Formula; Symmetry; Theory; Heat of formation [eV/atom]
monoclinic Sr3Tc2O5(OH)4; #5; r2SCAN+rVV10; -2.0